First-principles data

crystal & symmetry & system & theory & peak power factor with holes at 300 K for 10 fs [μW/(cm K²)] \\
\hline
zinc-blende mercury selenide & - & temperature: 300, doping: 20 & a relaxation time of 10 fs in r2SCAN with spin-orbit coupling & 5.8 \\
Hg$_{2}$SeS & #115 & - & a relaxation time of 10 fs in r2SCAN with spin-orbit coupling & 11.4 \\